DFT results

DFT-PBEsol run on Ba2S2Te2Zr (I4/mmm), +1.5% uniaxial strain along [001] finished: cell volume per atom = 30.8 A^3/atom
HSE12s run on ordered Mg3PdAl0.5Ga0.5 (Pmm2), +0.5% uniaxial strain along [010] finished: computed band-gap energy = 0.00 eV
DFT-HSE06 run on I3Ru (P-31m) finished: net magnetic moment μ = 0.25 μB per atom
DFT-r2SCAN run on Ti5Nb (Amm2), -3% uniaxial strain along [001], other dimensions held finished: avg. NN distance r_NN = 2.789 Å, minimum distance from Nb to its nearest neighbors = 2.781 Å, d_max from Nb to its first coordination shell = 3.559 Å
sX-LDA run on CuK5O2Pt (P4/mmm), on the lattice of K5PtAuO2 finished: computed lowest direct band-gap energy E_dir = 0.886 eV
r²SCAN+rVV10 run on ordered ReS0.5Se0.5Te (P3m1) finished: average DOS within approximately ±0.4 eV of the Fermi level = 0.816 states/eV per atom
HSEsol run on Hf2Te3SeCl4 (Cm) finished: computed lowest direct band-gap energy E_dir = 1.253 eV
DFT-HSE06 run on ordered GaAs0.4Sb0.6 (I-4m2), +0.8% uniaxial strain along [110] finished: computed lowest direct band-gap energy E_dir = 0.727 eV, strain energy E_s = 0.350 meV atom⁻¹, tension-positive uniaxial stress = 0.594 GPa